Calculated properties

PBEsol ΔSCF on r2SCAN+rVV10 geometries predicts that a surface Ir atom (bonded to 9 Ir, and to N and Ti of the adsorbate; 0.2 Å above the adsorbate-free surface's top heavy atom; one of 2 alike) beside the adsorbed product of the step Ti(NMe2)4 → Ti(NMe2)3* + NMe2* on bare Ir(111) (coverage 0.98 per nm²) (remark: its lab check passed, but had no case like this; the product may have lower forms) has an Ir 4f7/2 binding energy (referenced to the Fermi level, calibrated to one measured line) of 60.71 eV and an Ir 4f7/2 binding energy shift relative to the substrate peak of -0.10 eV.